Simulation summary

According to HSE (33% exact exchange) defect energies in mass action, SnS containing 10^19.2 Na atoms/cm³, grown at 500 °C and anion richness 0.9 (0 = anion-poor, 1 = anion-rich) has a log10 of the free hole concentration p in cm⁻³ of 19.29, a common logarithm of the compensating charge per cubic centimetre of 14.49, a log₁₀ of the solute saturation concentration in cm⁻³ of 19.80 and a chemical-potential supersaturation of -0.184 eV.
According to r2SCAN+rVV10, CsSrH3 (Pm-3m, #221) has a crystallographic density Dx of 3.30 g/cm3, an energy above the convex hull of competing phases of 28 meV/atom and a crystal binding energy relative to isolated atoms of 2.45 eV atom⁻¹.
At the r²SCAN level, UPt4Au (F-43m, #216) shows a computed band gap of 0.00 eV. Experiment gives UPt4Au (F-43m) a band gap of 0 eV (a metal, no gap).
At the PBE level, the (211) facet of B2 PdBe shows a surface energy γ of 1.78 J/m2.
At the r²SCAN level, Ni6GeSi2 (P-62c) shows an E_f of -0.44 eV atom⁻¹.
At the r2SCAN+rVV10 level, 1T'''-MoS2 shows a magnetic moment per atom of 0.00 Bohr magnetons per atom.
According to r2SCAN+rVV10, Ba2Sr(O2)3 (Immm) has an E_f of -2.15 eV atom⁻¹.
According to r²SCAN, the (001) facet of Ruddlesden-Popper Sr2HfO4 has an E_vac − E_VBM of 4.52 eV.
At the HSE06 level, TlCuO (I-4m2, #119) shows a computed direct band gap of 1.57 eV.
At the r²SCAN level, B2 FeRh (Pm-3m) shows a crystallographic density Dx of 9.84 g/cm3, an energy above the convex hull of competing phases of -33 meV/atom, a crystal binding energy relative to isolated atoms of 5.29 eV atom⁻¹ and a density of states at the Fermi level of 0.86 per eV per atom.
At the PBE level, Rh3Sn-covered rhodium (111) strained by −1% and held at 60 °C under 100 Pa shows a lowest exchange energy Eex with the second layer of 0.89 eV, an E_act for OH + H of 0.72 eV and a log10 t_clean (t_clean in seconds) of 0.34.
According to LDA, Mg5Ni3Si4 (Pm) has a magnetic moment per atom of 0.00 Bohr magnetons per atom.